Computed values

Calculations on CaCuB (P-6m2) with N12 (remark: doubtful: it relaxed to a cell whose proportions differ from the given one's by over 8%; without LO-TO splitting) yield a highest phonon wavenumber at q = 0 (without LO–TO splitting) of 411 cm^-1.
With vdW-DF-C09, we obtain for In3Mg3PtRh2 (P-62m) (remark: doubtful: it includes the strain energy of another functional's geometry) a ΔH_f of -0.4 eV per atom.
With HSE06, we obtain for Cs3KAu2P2 (Pm) a calculated direct gap E_g,dir of 1.398 eV and a harmonic mean of the directional hole effective masses of 1.207 m0.
With PBEsol, we obtain for BeS (beryllium sulfide) (Fm-3m) a mean atomic volume of 12 A^3/atom.